Simulation summary

ordered Si$_{0.25}$Ge$_{0.75}$C (P-43m, No. 215) / HSE06 (remark: doubtful: it includes the strain energy of another functional's geometry) / ΔE$_{mix}$ vs. F-43m SiC and F-43m GeC 5.881 meV/atom